Calculated properties

AlCl₃* → AlCl₂* + Cl* on Mo(110)
functional: optB88-vdW//rev-vdW-DF2
remark: the same calculation in rev-vdW-DF2 missed its lab check; it probably has a faster way to split; no saddle, as the path falls straight to the products; further bonds break past the saddle
energy of the proposed path's top above the adsorbed reactant: 0.20 eV
energy of the proposed path's top relative to the gas-phase reactant: -2.23 eV